r2SCAN+rVV10 gives TlVO3 (Pbcm) a net magnetization of 0.00 μB/atom.